Crystal	Case	Theory	Remark	Principal strain ε_min of the electrode constrained to the film lattice (negative if compressive) [%]	Electrode ε1 (higher principal value, matched to film, tensile +) [%]
Hf(0001)/w-ZnO(0001)/Hf(0001) junction in short circuit	t = 8 cation planes, hcp Hf with in-plane lattice set to the film's, uniformly polarized	r²SCAN+rVV10	not checked against measurements	1.4	1.4
short-circuited Cu(111)/wurtzite ZnO(0001)/Cu(111) capacitor	ferroelectric: 8 cation layers, single domain, electrodes: FCC Cu strained to the ferroelectric, interfaces: abrupt	r²SCAN+rVV10	not checked against measurements	-3.3	-3.3